Fe3Al9Si (space group P63/mmc) by r²SCAN => minimum Fe–Al interatomic distance 2.38 Å, minimum Fe–Si interatomic distance 2.43 Å
Y3RuSe (space group P21/m) by r2SCAN+rVV10 => minimum Y–Ru interatomic distance 2.82 Å, minimum Y–Se interatomic distance 2.87 Å
Ba₃Ag₃Zn (space group C2/m) by r²SCAN => minimum Ag–Zn interatomic distance 2.69 Å, NN Ag–Ag separation 2.87 Å, minimum Ba–Ag interatomic distance 3.40 Å
La₂Ga₃Al (space group Fmmm) by r²SCAN => NN Ga–Ga separation 2.49 Å, minimum Ga–Al interatomic distance 2.50 Å, minimum La–Ga interatomic distance 3.34 Å, minimum La–Al interatomic distance 3.36 Å
In3ZrSe6 (space group P21/m) by r2SCAN+rVV10 => minimum In–Se interatomic distance 2.54 Å, minimum Zr–Se interatomic distance 2.81 Å
CuAu₃Zn₆ (space group P2₁/m) by r²SCAN => minimum Cu–Zn interatomic distance 2.57 Å, NN Zn–Zn separation 2.59 Å, minimum Au–Zn interatomic distance 2.65 Å
La3Pt2In3 (space group P-62m) by r²SCAN => minimum La–Pt interatomic distance 3.07 Å, NN In–In separation 3.11 Å
C₄H₁₂AgCsN₂O₈S₄ (space group C2/c) by r2SCAN+rVV10 => minimum C–H interatomic distance 1.09 Å, minimum O–S interatomic distance 1.45 Å, minimum N–S interatomic distance 1.61 Å, minimum Ag–N interatomic distance 2.12 Å, minimum Cs–O interatomic distance 3.02 Å
Ni₄CuZn (space group Cmmm) by r²SCAN => NN Ni–Ni separation 2.42 Å, minimum Cu–Zn interatomic distance 2.51 Å
RhPt₆Cu₅ (space group Immm) by r²SCAN => minimum Pt–Cu interatomic distance 2.64 Å, minimum Rh–Pt interatomic distance 2.69 Å
Ba3GaO (space group Pm-3m) by r2SCAN+rVV10 => minimum Ba–O interatomic distance 2.70 Å, minimum Ba–Ga interatomic distance 3.82 Å
Y₆CoPt₂ (space group P2₁/c) by r²SCAN => minimum Y–Co interatomic distance 2.59 Å, minimum Y–Pt interatomic distance 2.82 Å